Calculated properties

With r2SCAN+rVV10, we obtain for a neutral Sn vacancy in Ba3SnN [P63/mmc] (30-atom cell, from the pure elements) a formation energy of 1.06 eV.

Calculations on the (100) surface of Ti3CN2 [P4/nmm] (9.0 Å film) with BEEF-vdW yield a DOS within ~0.2 eV of E_F of 0.432 states/eV per atom.

With r2SCAN+SOC, we obtain for TaPt2 [Immm] a DOS within ~0.2 eV of E_F of 0.510 states/eV per atom and a mean Fermi speed of 6.009 10⁵ m/s.

Calculations on GaAu₃Mg₄ [P4/mmm] with PBEsol+D3(BJ) (remark: doubtful: it includes the strain energy of another functional's geometry) yield a formation enthalpy of -0.50 eV/atom.

With HSE06, we obtain for GaAl4P4As [Imm2] a calculated band gap E_g of 2.03 eV.

With r²SCAN, we obtain for a two-dimensional crystal of SnWS₄ [Cm] (N = 4 layers) a DOS within ~0.2 eV of E_F of 0.254 states/eV per atom.

Calculations on a Be-on-S substitution in orthorhombic indium monosulfide (1-in-16 replacement) with HSE06 (remark: doubtful) yield a calculated largest gap near E_F of 1.272 eV and a calculated highest occupied to lowest unoccupied eigenvalue gap of 1.272 eV. Experiment gives undoped InS (orthorhombic, Pnnm) a band gap of 1.9 eV.

Calculations on a Ti-on-Al substitution in Al₁₂W [Im-3] (with 4.17% titanium) with r²SCAN yield a lattice parameter a of 7.548 Å, a doped-site bond distance d_avg, averaged over the 11 nearest neighbours of 2.813 Å and a change in average atomic volume of 0.369 %.